DFT results

HF-mediated In–P bond scission in the InP model cluster In(OH)<sub>2</sub>(H<sub>2</sub>O)-PH<sub>2</sub> in water, no further explicit waters, etchant at 1 mol/L, an alternative to the lowest path found, a path on which the metal first binds the new group / r2SCAN-D4/SMD//B3LYP-D4 (remark: this method missed its lab check; the metal has fewer neighbors than in many solids, so may react far more easily than its film; the metal may hold too few waters; ωB97M-V's barriers on metals are below measured ones) / Gibbs energy barrier at 25 °C (largest rise from the reactants or any minimum reached first): 89.1 kJ/mol
aqueous cleavage of the Si-H bond of Si(SiH3)(PH2)(OH)-H (a cluster model of silicon with phosphorus) by F⁻, 3 further explicit waters, etchant at 1 mol/L, associative path / ωB97M-V/C-PCM//B3LYP-D4 (remark: this method missed its lab check; rough, as its top isn't a saddle) / Gibbs energy barrier at 25 °C (largest rise from the reactants or any minimum reached first): 74.1 kJ/mol / log10 of the Eyring rate per bond in s⁻¹ (25 °C, 1 mol/L of etchant): -0.2
the aqueous cleavage of the P-O bond of PO(OH)2-OSi(OH)3 (a cluster model of phosphosilicate glass) by F⁻, 3 further explicit waters, etchant at 1 mol/L, associative path / LC-ωPBE-D3(BJ)/SMD//B3LYP-D4 (remark: this method missed its lab check) / Gibbs energy barrier at 25 °C (largest rise from the reactants or any minimum reached first): 116.4 kJ/mol / log10 of the Eyring rate per bond in s⁻¹ (25 °C, 1 mol/L of etchant): -7.6
wet chemical oxidation of the Si-Ge bond in SiGe (cluster model SiH<sub>2</sub>(GeH<sub>3</sub>)-GeH<sub>3</sub>) by ClO⁻ in water, 3 further explicit waters, etchant at 1 mol/L, an alternative to the lowest path found, one-step oxidation / PBE0-D3(BJ)/SMD//B3LYP-D4 (remark: this method missed its lab check; ωB97M-V's barriers for Ge and SiGe are far above those from measured etch rates) / Gibbs energy barrier at 25 °C (largest rise from the reactants or any minimum reached first): 59.3 kJ/mol
Ge-Ge bond-breaking attack of OH⁻(aq) on the GeH<sub>2</sub>(OH)-GeH<sub>3</sub> cluster model of germanium, 3 further explicit waters, etchant at 1 mol/L, associative path / ωB97M-V/C-PCM//B3LYP-D4 (remark: this method missed its lab check; ωB97M-V's barriers for Ge and SiGe are far above those from measured etch rates) / Gibbs energy barrier at 25 °C (largest rise from the reactants or any minimum reached first): 63.5 kJ/mol / log10 of the Eyring rate per bond in s⁻¹ (25 °C, 1 mol/L of etchant): 1.7
water attack on the SiN_x model cluster Si(NH<sub>2</sub>)<sub>3</sub>-NHSi(NH<sub>2</sub>)<sub>3</sub> in the aqueous phase with rupture of the Si–N bond, 3 further explicit waters, in pure water, associative path / ωB97M-V/SMD//B3LYP-D4 (remark: this method missed its lab check; ωB97M-V's Si-N barriers are far below those from measured etch rates) / Gibbs energy barrier at 25 °C (largest rise from the reactants or any minimum reached first): 72.1 kJ/mol / log10 of the Eyring rate per bond in s⁻¹ (25 °C, in pure water): 0.2
the aqueous cleavage of the Si-N bond of SiCl(OH)2-NHSiH3 (a cluster model of nitride with leftover Cl) by HF with H3O⁺, 3 further explicit waters, etchant at 1 mol/L, its parts already together, associative path / ωB97M-V/C-PCM//B3LYP-D4 (remark: this method missed its lab check; ωB97M-V's Si-N barriers are far below those from measured etch rates) / Gibbs energy barrier at 25 °C (largest rise from the reactants or any minimum reached first): 38.1 kJ/mol / log10 of the Eyring rate per bond in s⁻¹ (25 °C, 1 mol/L of preassociated etchant): 6.1
H<sub>3</sub>PO<sub>4</sub>-mediated Ge–Si bond scission in the SiGe model cluster Ge(SiH<sub>3</sub>)(OH)<sub>2</sub>-SiH<sub>3</sub> in water, 3 further explicit waters, etchant at 1 mol/L, an alternative to the lowest path found, direct path with no adduct / LC-ωPBE-D3(BJ)/SMD//B3LYP-D4 (remark: this method missed its lab check; ωB97M-V's barriers for Ge and SiGe are far above those from measured etch rates) / Gibbs energy barrier at 25 °C (largest rise from the reactants or any minimum reached first): 171.1 kJ/mol
aqueous cleavage of the Ti-N bond of Ti(OOH)(OH)2-NHTi(OH)3 (a cluster model of titanium nitride in peroxide) by OH⁻, 3 further explicit waters, etchant at 1 mol/L, hydrolysis / ωB97M-V/C-PCM//B3LYP-D4 (remark: this method missed its lab check; the metal has fewer neighbors than in many solids, so may react far more easily than its film; the metal may hold too few waters; ωB97M-V's barriers on metals are below measured ones; forms with a further bridge, which can be much lower, were left out) / Gibbs energy barrier at 25 °C (largest rise from the reactants or any minimum reached first): 1.1 kJ/mol / log10 of the Eyring rate per bond in s⁻¹ (25 °C, 1 mol/L of etchant): 12.6
aqueous cleavage of the B-N bond of B(OH)2-NHB(NH2)2 (a cluster model of boron nitride) by HF, 3 further explicit waters, etchant at 1 mol/L, an alternative to the lowest path found, associative path / ωB97M-V/C-PCM//B3LYP-D4 (remark: this method missed its lab check) / Gibbs energy barrier at 25 °C (largest rise from the reactants or any minimum reached first): 69.0 kJ/mol
the aqueous oxidation of the Si-P bond of SiH2(OH)-PH2 (a cluster model of phosphorus-doped silicon) by peracetic acid, 3 further explicit waters, etchant at 1 mol/L, multistep oxidation / ωB97M-V/SMD//B3LYP-D4 (remark: this method missed its lab check; B3LYP-D4 and ωB97M-V disagree, so the saddle may be misplaced) / Gibbs energy barrier at 25 °C (largest rise from the reactants or any minimum reached first): 93.5 kJ/mol / log10 of the Eyring rate per bond in s⁻¹ (25 °C, 1 mol/L of etchant): -3.6 / log10 of the second-order Eyring rate constant per bond in L mol⁻¹ s⁻¹ (25 °C, dilute limit): -3.6
aqueous cleavage of the Si-O bond of Si(OSi(OH)3)F2-OSi(OH)3 (a cluster model of SiO2) by H3PO4, 3 further explicit waters, etchant at 1 mol/L, an alternative to the lowest path found, associative path / r2SCAN-D4/SMD//B3LYP-D4 (remark: this method missed its lab check) / Gibbs energy barrier at 25 °C (largest rise from the reactants or any minimum reached first): 42.1 kJ/mol
aqueous cleavage of the B-O bond of B(OH)2-OPO(OH)2 (a cluster model of borophosphosilicate glass) by water, 3 further explicit waters, in pure water, associative path / ωB97M-V/SMD//B3LYP-D4 (remark: this method missed its lab check) / Gibbs energy barrier at 25 °C (largest rise from the reactants or any minimum reached first): 20.7 kJ/mol / log10 of the Eyring rate per bond in s⁻¹ (25 °C, in pure water): 9.2
HF-mediated Si–O bond scission in the SiO<sub>2</sub> model cluster Si(OSiH<sub>3</sub>)F<sub>2</sub>-OSiH<sub>3</sub> in water, 2 further explicit waters, etchant at 1 mol/L, associative path / r2SCAN-D4/SMD//B3LYP-D4 (remark: this method missed its lab check; rough, as its top isn't a saddle) / Gibbs energy barrier at 25 °C (largest rise from the reactants or any minimum reached first): 36.5 kJ/mol / log10 of the Eyring rate per bond in s⁻¹ (25 °C, 1 mol/L of etchant): 6.4
the aqueous cleavage of the Ga-O bond of Ga(OH)2(H2O)-OIn(OH)2(H2O) (a cluster model of an oxide of In, Ga, Zn or Sn, such as IGZO or ITO) by F⁻, 3 further explicit waters, etchant at 1 mol/L, a path on which the metal first binds the new group / ωB97M-V/C-PCM//B3LYP-D4 (remark: this method missed its lab check; the metal has fewer neighbors than in many solids, so may react far more easily than its film; the metal may hold too few waters; ωB97M-V's barriers on metals are below measured ones; forms with a further bridge, which can be much lower, were left out) / Gibbs energy barrier at 25 °C (largest rise from the reactants or any minimum reached first): 26.8 kJ/mol / log10 of the Eyring rate per bond in s⁻¹ (25 °C, 1 mol/L of etchant): 8.1
aqueous cleavage of the Si-H bond of Si-H on the dimer of a nine-atom cage cut from Si(100) and capped with H (a cluster model of silicon) by HF, 3 further explicit waters, etchant at 1 mol/L, direct path with no adduct / LC-ωPBE-D3(BJ)/SMD//B3LYP-D4 (remark: this method missed its lab check) / Gibbs energy barrier at 25 °C (largest rise from the reactants or any minimum reached first): 129.2 kJ/mol / log10 of the Eyring rate per bond in s⁻¹ (25 °C, 1 mol/L of etchant): -9.8
solution-phase Si-Si bond oxidation of Si(OH)<sub>3</sub>-SiH<sub>3</sub> (Si cluster model, oxidizer: HOCl, solvent: water), 3 further explicit waters, etchant at 1 mol/L, one-step oxidation / DLPNO-CCSD(T)/CBS//B3LYP-D4 plus ωB97M-V/SMD solvation (remark: this method missed its lab check) / Gibbs energy barrier at 25 °C (largest rise from the reactants or any minimum reached first): 83.3 kJ/mol / log10 of the Eyring rate per bond in s⁻¹ (25 °C, 1 mol/L of etchant): -1.8
the aqueous cleavage of the Si-O bond of Si(C2H5)(OH)2-OSiH3 (a cluster model of a low-k film or a silane's monolayer) by OH⁻, 3 further explicit waters, etchant at 1 mol/L, associative path / ωB97M-V/C-PCM//B3LYP-D4 (remark: this method missed its lab check) / Gibbs energy barrier at 25 °C (largest rise from the reactants or any minimum reached first): 60.4 kJ/mol / log10 of the Eyring rate per bond in s⁻¹ (25 °C, 1 mol/L of etchant): 2.2
hydrolysis of Si(OSiH<sub>3</sub>)(OH)<sub>2</sub>–OSiH<sub>3</sub> (a cluster mimicking SiO<sub>2</sub>) at the Si–O bond promoted by NH<sub>3</sub>(aq), 3 further explicit waters, etchant at 1 mol/L, associative path / PBE0-D3(BJ)/SMD//B3LYP-D4 (remark: this method missed its lab check) / Gibbs energy barrier at 25 °C (largest rise from the reactants or any minimum reached first): 64.7 kJ/mol / log10 of the Eyring rate per bond in s⁻¹ (25 °C, 1 mol/L of etchant): 1.5
the aqueous cleavage of the Si-O bond of Si(OH)F2-OSi(OH)3 (a cluster model of SiO2) by HF2⁻ with NH4⁺, 3 further explicit waters, etchant at 1 mol/L, its parts already together, associative path / ωB97M-V/SMD//B3LYP-D4 (remark: this method missed its lab check) / Gibbs energy barrier at 25 °C (largest rise from the reactants or any minimum reached first): 36.1 kJ/mol / log10 of the Eyring rate per bond in s⁻¹ (25 °C, 1 mol/L of preassociated etchant): 6.5
hydrolytic ring opening of the silicon nitride model cluster Si(NH<sub>2</sub>)<sub>2</sub>NH(SiH<sub>2</sub>NH)<sub>2</sub> at the Si–N bond of Si(NH<sub>2</sub>)<sub>2</sub>-NH with H<sub>3</sub>PO<sub>4</sub> assistance in aqueous solution, 3 further explicit waters, etchant at 1 mol/L, an alternative to the lowest path found, associative path / ωB97M-V/C-PCM//B3LYP-D4 (remark: this method missed its lab check; ωB97M-V's Si-N barriers are far below those from measured etch rates) / Gibbs energy barrier at 25 °C (largest rise from the reactants or any minimum reached first): 82.8 kJ/mol
aqueous HF + HCl etch step that breaks the Si-Ge bond of the SiGe model cluster Si(GeH<sub>3</sub>)(OH)<sub>2</sub>-GeH<sub>3</sub>, 3 further explicit waters, etchant at 1 mol/L, its parts already together, an alternative to the lowest path found, associative path / LC-ωPBE-D3(BJ)/SMD//B3LYP-D4 (remark: this method missed its lab check; ωB97M-V's barriers for Ge and SiGe are far above those from measured etch rates) / Gibbs energy barrier at 25 °C (largest rise from the reactants or any minimum reached first): 102.5 kJ/mol
aqueous cleavage of the In-N bond of [In(OH)3-NH2]⁻ (a cluster model of InN in an alkali) by water, 3 further explicit waters, in pure water, hydrolysis / ωB97M-V/C-PCM//B3LYP-D4 (remark: this method missed its lab check; the metal has fewer neighbors than in many solids, so may react far more easily than its film; the metal may hold too few waters; ωB97M-V's barriers on metals are below measured ones) / Gibbs energy barrier at 25 °C (largest rise from the reactants or any minimum reached first): 24.8 kJ/mol / log10 of the Eyring rate per bond in s⁻¹ (25 °C, in pure water): 8.5
the aqueous cleavage of the Si-N bond of Si(OH)3-N(SiH3)2 (a cluster model of silicon nitride) by water (helped by HF), 3 further explicit waters, etchant at 1 mol/L, associative path / ωB97M-V/C-PCM//B3LYP-D4 (remark: this method missed its lab check; ωB97M-V's Si-N barriers are far below those from measured etch rates) / Gibbs energy barrier at 25 °C (largest rise from the reactants or any minimum reached first): 80.2 kJ/mol / log10 of the Eyring rate per bond in s⁻¹ (25 °C, 1 mol/L of etchant): -1.3
Ga–O cleavage reaction Ga(OH)<sub>2</sub>(H<sub>2</sub>O)–OSi(OH)<sub>3</sub> + HF + H<sub>3</sub>O⁺ in water (gallium silicate cluster model), 3 further explicit waters, etchant at 1 mol/L, its parts already together, a path on which the metal first binds the new group / ωB97M-V/C-PCM//B3LYP-D4 (remark: this method missed its lab check; the metal has fewer neighbors than in many solids, so may react far more easily than its film; the metal may hold too few waters; ωB97M-V's barriers on metals are below measured ones; forms with a further bridge, which can be much lower, were left out) / Gibbs energy barrier at 25 °C (largest rise from the reactants or any minimum reached first): 48.4 kJ/mol / log10 of the Eyring rate per bond in s⁻¹ (25 °C, 1 mol/L of preassociated etchant): 4.3
cleavage of the Si-N bond in SiF<sub>3</sub>-N(SiH<sub>3</sub>)<sub>2</sub> (Si3N4 cluster model) by aqueous HF in the presence of H<sub>3</sub>PO<sub>4</sub>, 3 further explicit waters, etchant at 1 mol/L, its parts already together, an alternative to the lowest path found, associative path / ωB97M-V/SMD//B3LYP-D4 (remark: this method missed its lab check; ωB97M-V's Si-N barriers are far below those from measured etch rates) / Gibbs energy barrier at 25 °C (largest rise from the reactants or any minimum reached first): 53.6 kJ/mol
the aqueous cleavage of the Si-O bond of Si(OH)F2-OSi(OH)3 (a cluster model of SiO2) by HF2⁻, 3 further explicit waters, etchant at 1 mol/L, an alternative to the lowest path found, associative path / r2SCAN-D4/SMD//B3LYP-D4 (remark: this method missed its lab check) / Gibbs energy barrier at 25 °C (largest rise from the reactants or any minimum reached first): 45.0 kJ/mol
H<sub>3</sub>PO<sub>4</sub>-mediated Y–O bond scission in the Y<sub>2</sub>O<sub>3</sub> model cluster Y(OH)<sub>2</sub>(H<sub>2</sub>O)-OY(OH)<sub>2</sub>(H<sub>2</sub>O) in water, 3 further explicit waters, etchant at 1 mol/L, a path on which the metal first binds the new group / ωB97M-V/C-PCM//B3LYP-D4 (remark: this method missed its lab check; the metal has fewer neighbors than in many solids, so may react far more easily than its film; the metal may hold too few waters; ωB97M-V's barriers on metals are below measured ones; forms with a further bridge, which can be much lower, were left out) / Gibbs energy barrier at 25 °C (largest rise from the reactants or any minimum reached first): 71.0 kJ/mol / log10 of the Eyring rate per bond in s⁻¹ (25 °C, 1 mol/L of etchant): 0.4
oxidation by the HO<sub>2</sub>⁻ anion in water of the Si-Ge bond in a Si(OSiH<sub>3</sub>)<sub>3</sub>-GeH<sub>3</sub> cluster representing SiGe with a native oxide layer, 3 further explicit waters, etchant at 1 mol/L, multistep oxidation / ωB97M-V/C-PCM//B3LYP-D4 (remark: this method missed its lab check; ωB97M-V's barriers for Ge and SiGe are far above those from measured etch rates) / Gibbs energy barrier at 25 °C (largest rise from the reactants or any minimum reached first): 35.1 kJ/mol / log10 of the Eyring rate per bond in s⁻¹ (25 °C, 1 mol/L of etchant): 6.7
reaction in which peracetic acid oxidizes the Si–Ge bond of the SiGe model cluster SiH<sub>3</sub>–GeH<sub>3</sub> in water, 3 further explicit waters, etchant at 1 mol/L, one-step oxidation / PBE0-D3(BJ)/SMD//B3LYP-D4 (remark: this method missed its lab check; ωB97M-V's barriers for Ge and SiGe are far above those from measured etch rates) / Gibbs energy barrier at 25 °C (largest rise from the reactants or any minimum reached first): 100.8 kJ/mol / log10 of the Eyring rate per bond in s⁻¹ (25 °C, 1 mol/L of etchant): -4.9
nucleophilic cleavage by F⁻ of the Si–N bond in the Si(NH<sub>2</sub>)F<sub>2</sub>-NH<sub>2</sub> cluster model of Si3N4 in aqueous media, 3 further explicit waters, etchant at 1 mol/L, associative path / ωB97M-V/SMD//B3LYP-D4 (remark: this method missed its lab check; ωB97M-V's Si-N barriers are far below those from measured etch rates) / Gibbs energy barrier at 25 °C (largest rise from the reactants or any minimum reached first): 53.1 kJ/mol / log10 of the Eyring rate per bond in s⁻¹ (25 °C, 1 mol/L of etchant): 3.5 / log10 of the second-order Eyring rate constant per bond in L mol⁻¹ s⁻¹ (25 °C, dilute limit): 3.5
aqueous cleavage of the Si-O bond of Si(OH)3-OC2H5 (a cluster model of deposited SiO2) by HF2⁻, 3 further explicit waters, etchant at 1 mol/L, associative path / LC-ωPBE-D3(BJ)/SMD//B3LYP-D4 (remark: this method missed its lab check) / Gibbs energy barrier at 25 °C (largest rise from the reactants or any minimum reached first): 54.0 kJ/mol / log10 of the Eyring rate per bond in s⁻¹ (25 °C, 1 mol/L of etchant): 3.3